Computed values

r²SCAN run on Cu₂CdSiSe₃S (Cm), (010) facet finished: adsorption energy of whole CH4 in r2SCAN = -0.14 eV
r2SCAN, from the elastic constants run on FeB2 (Pnma) finished: longitudinal sound speed of a polycrystal = 10.50 km/s, shear sound speed of a polycrystal = 6.49 km/s, Debye temperature from the elastic constants = 1108 K
r²SCAN run on Er₂Rh₃Ge (R3̄m) finished: volume = 17.2 Å³/atom
r²SCAN run on Hf₃Zn₃C (Fd3̄m), (111) facet finished: adsorption energy of whole H2O in r2SCAN = -1.10 eV
the study of doping limits (r2SCAN+rVV10, against HSE06's band edges) run on Zr₇O₁₁N₂ (P1) finished: n-type doping limit below the conduction-band bottom = 1.73 eV, p-type doping limit above the valence-band top = 2.93 eV
r²SCAN run on Sr3(BO3)2 (R-3c) finished: bulk modulus = 79 GPa
r²SCAN run on Mn₃CoB₄ (Pm), (201̄) facet finished: surface energy = 2.61 J/m2
r²SCAN run on FeIr7 (P4/mmm) finished: magnetic moment = 0.00 μB/atom
r2SCAN+rVV10 run on CaCdSeS (P3m1), (0001) facet finished: surface energy = 0.47 J/m2
r2SCAN+rVV10 run on Ca₂Pd₅Bi₃ (Cmc2₁) finished: formation energy = -0.56 eV/atom
r²SCAN run on TiMo₂B₂ (P4/mbm), (201) facet (remark: on (201), with the saddle 0.55 eV below the gas) finished: barrier to splitting gaseous H2O in r2SCAN = 0.00 eV
r2SCAN+rVV10 run on Ca₅Ga₂As₆ (Pbam), (120) facet (remark: perhaps lowered by a distortion) finished: surface energy = 1.00 J/m2